Computed values

[DFT-r2SCAN] Σ25 (534)[11-2] symmetric tilt grain boundary in fcc Rh: minimum Rh-Rh internuclear distance = 2.47 Å